First-principles data

## TiGeTe4 (space group P21212)
DFT-LDA results
remark: doubtful: the cell and its end members may not have kept one structure
ΔH_mix relative to GeTe2 (Pbcn) and TiTe2 (Pbcn): 1.096 meV/atom